Computed values

DFT-r2SCAN gives MgIr3Al2 in Cmmm a formation energy of -0.9 eV/atom.
r²SCAN+U gives FeV5(PO4)6 in #1 an electrons per atom (filled shells, Fe 3d) of 5.6, a band centre from the valence band top (filled shells, Fe 3d) of -7.17 eV, an electrons per atom (filled shells, V 3d) of 3.0, a band centre from the valence band top (filled shells, V 3d) of -2.78 eV, an electrons per atom (filled shells, P 3p) of 1.0 and a band centre from the valence band top (filled shells, P 3p) of -6.91 eV.